Calculated properties

| crystal | symmetry | functional | result |
|---|---|---|---|
| BeGa₂Te₂ | P3̄m1 | r2SCAN+rVV10 | formation energy -0.30 eV per atom |
| BiMnO(BO₃) | Pnma | r2SCAN+U | volume 13.3 Å³ per atom |
| BiRhRuO6 | P21/m | r2SCAN+rVV10 | density 8.02 g/cm³; energy above competing phases 40 meV/atom; cohesive energy 4.70 eV/atom; states at Fermi level 0.23 per eV per atom |
| Ge₂Si | Cmcm | r²SCAN | density 4.40 g/cm³; energy above competing phases 21 meV/atom; cohesive energy 4.12 eV/atom |